We ran harmonic transition-state theory on r2SCAN+rVV10//rev-vdW-DF2 on the reaction HCOOH* → HCO* + OH* on Rh(211) precovered with 1.7 (EtCp) per nm² (1.78 nm² of surface per periodic cell) (remark: the same calculation in rev-vdW-DF2 missed its lab check on clean surfaces' barriers; any barrier to entering the layer is left out; the slab's lower magnetic state isn't used) and found that its common logarithm of the reaction probability per surface collision from the gas phase at 300 °C, layer blocking not included is 0.0.
When the elementary step NH3* ⟶ NH2* + H* on a Ru(10-15) surface precovered with 2,4-dimethylpentadienyl (C7H11) at 1.2 nm⁻² (1.69 nm² cell, dmpd: 2,4-dimethylpentadienyl) is calculated with harmonic transition-state theory on rev-vdW-DF2 (remark: this method missed its lab check on clean surfaces' barriers; any barrier to entering the layer is left out), the common logarithm of the reaction probability per surface collision from the gas phase at 300 °C, layer blocking not included is -0.1.
When the reaction Ir(C2H4)2(Cp)* → Ir(C2H4)2* + (Cp)* on Ir(211) precovered with 5.5 H per nm² (1.82 nm² of surface per periodic cell) is calculated with harmonic transition-state theory on optB88-vdW//rev-vdW-DF2 (remark: the same calculation in rev-vdW-DF2 missed its lab check on clean surfaces' barriers; the barrier may be far too high, as the path may not begin at the reactant's lowest pose; may be too fast, as any rise to the separated fragments isn't counted), the common logarithm of the reaction probability per surface collision from the gas phase at 300 °C, layer blocking not included is 0.0.
We ran harmonic transition-state theory on rev-vdW-DF2 on Mo((CH3)3CN)2(N(CH3)2)2* dissociating to Mo((CH3)3CN)2(CH3NCH2)(N(CH3)2)* + H* on Mo(110) with θ(Si) = 14.3 nm⁻² (1.75 nm² of surface per periodic cell) (remark: this method missed its lab check on clean surfaces' barriers) and found that its log10 of the reactive sticking probability at 300 °C is -5.8.